Simulation summary

## Sr3SiP4 [Pnma], at a temperature of 300 K
r2SCAN results
frequency below which heat is carried in 100 nm grains (50%): 48 cm-1
frequency below which heat is carried in 100 nm grains (90%): 129 cm-1